DFT results

Crystal & Symmetry & System & Theory & DFT-r2SCAN SH adsorption energy [eV] \\
\hline
NbPd2Te3 & P21/m & (10-1) surface & r2SCAN & 0.61 \\